Formula & Symmetry & Theory & Remark & Elastic modulus C$_{44}$ [GPa] \\
\hline
Sc2AlN3 & P-3m1 & PET-OMat-S (machine-learned potential) & - & 128.7 \\
rhombohedral Al$_4$HfZrC$_5$ & R3m, #160 & PET-OMAD-S (machine-learned potential) & - & 124.9 \\
tetragonal RbTlO & P4/nmm, #129 & revPBE+D3(BJ) & doubtful: it relaxed to a cell whose proportions differ from the given one's by over 8% & -3.38 \\
tetragonal Ag$_4$PdNiSn$_2$ & P$\bar{4}$m2, #115 & PET-OMat-S (machine-learned potential) & doubtful: it relaxed to a cell whose proportions differ from the given one's by over 8% & 37.46 \\